Calculated properties

- LaPd2Al2 (P4/nmm), (1 1 3) surface plane: r²SCAN+rVV10 γ_surf 1.51 J m⁻²
- Hf3Sn2 (P4/mbm): r²SCAN shear modulus 67 GPa, elastic modulus (E) 170 GPa
- Ba4CaTi5O15 (Cm): HSE06 calculated E_g 3.76 eV
- Nb3B4 (Immm), without spin polarization: r²SCAN heat of formation -0.84 eV/atom
- Sr2ReN3 (C2/c), (1 0 -1) surface plane: r²SCAN γ_surf 0.66 J m⁻²
- LiScTeSe (P3m1): r²SCAN+rVV10 heat of formation -1.55 eV/atom
- α-dibismuth trimolybdenum dodecaoxide, point defect Ga_Bi: the study of a defect (r²SCAN, against HSE06's band edges) defect formation energy at mid-gap under the most favorable growth conditions 1.44 eV
- Mg4Ni5Sb4 (R3m): GGA-PBEsol bulk modulus B 100 GPa
- Pd5InAl2 (Cmmm), (1 3 0) surface plane: r²SCAN γ_surf 1.38 J m⁻²
- CoGa2Al6 (P-62m): r²SCAN density 4.27 g/cc, decomposition energy ΔE_d (compound minus competing phases) 55 meV atom⁻¹, cohesion energy 3.67 eV/atom, density of states at the Fermi energy 0.26 per eV per atom
- TiV2O6 (Cm): HSE06 (on a learned potential's structures, which DFT didn't relax again where its forces were small, with any size correction from that potential's own relaxations, and in HSE06's lattice) lowest barrier to long-range interstitial Cu migration with the HSE06 hybrid functional 0.421 eV
- beta-gallium(II) selenide (P6_3/mmc): r²SCAN+D4 E_exfol 14.6 meV Å⁻², exfoliation energy E_exf (dispersion term omitted) 2.85 meV Å⁻²